DFT results

r-boron nitride, 2D form, 3 layers
functional: r²SCAN+rVV10
remark: doubtful
VBM depth below vacuum: 5.85 eV

Cs2FI in P4/mbm
functional: GGA-PBEsol
bulk elastic modulus: 13 GPa

monoclinic Mo₂WS₆ in #8, 2D form, 1 layer
functional: LDA
VBM depth below vacuum: 6.09 eV

(110)-oriented orthorhombic PbAu₂P₂ surface in #63, 9.5 Å film
functional: PET-OMat-S (machine-learned potential)
E_surf: 0.27 J m-2

orthorhombic zirconium titanate in #31
functional: GGA-PBE
remark: doubtful
effective mass of electrons: 1.81 m_0

2H-SiC in P63mc, Al substituting for Si, under -0.5% of biaxial strain in the (0001) plane, 25% Al
functional: HSE06
remark: doubtful
net spin magnetic moment per cell: 0.280 Bohr magnetons
max. atomic spin moment ms: 0.130 Bohr magnetons

(11-20)-oriented trigonal VTi₂CN₂ surface in #156, 5.9 Å film
functional: LDA
calculated band gap: 0.00 eV

(110)-oriented cubic GaAuLi₂ surface in #216, 8.7 Å film
functional: PET-MAD-S 1.6 (machine-learned potential)
E_surf: 0.86 J m-2

BaCuNiAs2 in I-4m2
functional: GGA-PBE
electronic density of states near the Fermi level (within about 0.2 eV): 0.593 states/eV per atom

rhombohedral Bi₂Te₂Se in #160, 2D form, 1 layer
functional: HSE06@PBE
remark: doubtful
electron affinity (EA): 4.02 eV

Cd₃Sc, thin (0001)-oriented layer, about 7 Å thick, with Zn for the outermost Cd
functional: GGA-PBE
remark: doubtful
electronic density of states near the Fermi level (within about 0.2 eV): 0.700 states/eV per atom

Al5P3As2 in R3m
functional: PET-OMat-S+D3(BJ) (machine-learned potential)
elastic stiffness constant C44: 38.33 GPa